According to LDA, TiSiO4 (titanium orthosilicate) (Pmc21) (remark: doubtful) has a hole effective mass (harmonic mean over directions) of 1.633 m_e. According to PBE+U, Sn2PbSrO6 (Pmm2) (remark: doubtful) has a hole effective mass (harmonic mean over directions) of 1.701 m_e. According to r2SCAN+rVV10, WTiO5 (I4mm) (same cell size and shape as HfWO5) (remark: doubtful) has a hole effective mass (harmonic mean over directions) of 1.522 m_e. According to PBE+U, InGaCu2O4 (P-3m1) has a hole effective mass (harmonic mean over directions) of 2.261 m_e. At the GLLB-SC level, GeSi3O8 (P-4) (uniaxial strain ∥ [100]: +3%) (remark: doubtful) shows a hole effective mass (harmonic mean over directions) of 4.718 m_e. At the revPBE level, baddeleyite-type titanium dioxide (P21/c) ((010) biaxial strain, ε = -0.5%) (remark: doubtful) shows a hole effective mass (harmonic mean over directions) of 1.637 m_e. Experimentally, unstrained TiO2 (anatase, I41/amd) has a hole mass of 0.8 m_e (298 K). According to PBEsol, K5AgS3 (P-62m) (remark: doubtful) has a hole effective mass (harmonic mean over directions) of 4.045 m_e. At the r²SCAN level, AgAlO2 (R3m) (at 4.5 GPa) shows a hole effective mass (harmonic mean over directions) of 1.329 m_e. According to LDA, AlInSb2 (P-4m2) (+3% shear, axes [001] and [110]) has a hole effective mass (harmonic mean over directions) of 0.094 m_e, a strain energy Es of 2.891 meV/atom and a tangential stress of 0.994 GPa. According to PBEsol, ZnMgO2 (P3m1) has a hole effective mass (harmonic mean over directions) of 0.802 m_e. According to PBE, Ti2ZnMgO6 (R3) (+1% biaxial strain in (0001), no Poisson relaxation) (remark: doubtful) has a hole effective mass (harmonic mean over directions) of 2.009 m_e. According to PBE, Ga2Al5BN8 (P3m1) has a hole effective mass (harmonic mean over directions) of 0.728 m_e. According to PBEsol+D3(BJ)-ATM, Al2PAs (P3m1) (+2.4% shear, axes [0001] and [1-100]) has a hole effective mass (harmonic mean over directions) of 0.357 m_e, a strain energy Es of 1.246 meV/atom and a tangential stress of 0.787 GPa. At the r²SCAN level, ZrTiO4 (Pc) (remark: doubtful) shows a hole effective mass (harmonic mean over directions) of 2.903 m_e. At the RPBE level, InAlN2 (Cm) (-3% uniaxial strain along [100]) shows a hole effective mass (harmonic mean over directions) of 0.358 m_e, a strain energy Es of 7.938 meV/atom and a uniaxial stress (tension positive) of -6.189 GPa. At the vdW-DF-cx level, SnGeS4 (P-3m1) (+1.12% shear, axes [11-20] and [0001]) shows a hole effective mass (harmonic mean over directions) of 0.610 m_e, a strain energy Es of 0.125 meV/atom and a tangential stress of 0.169 GPa.